compound & system & theory & remark & shortest bond length N-H [Å] & longest bond length N-H [Å] & bond length N-Si [Å] & bond length N-Hf (to the adsorbate) [Å] & hydrogen-bond length from H to its acceptor (donated to N) [Å] \\
\hline
(0001) face of beta-Si₃N₄ bearing 6.0 NH₂ and 6.0 NH species per square nanometre & surface N atom (bonded to 2 H and Si, and to Hf of the adsorbate; donating an H bond to N; level with the adsorbate-free surface's top heavy atom; one of 3 alike) beside the adsorbed product of the step N-H* + HfBr4 → N-HfBr3* + HBr, θ = 0.67 nm⁻² & r2SCAN+rVV10 & the product may have lower forms & 1.01 & 1.02 & 1.74 & 2.39 & 2.22 \\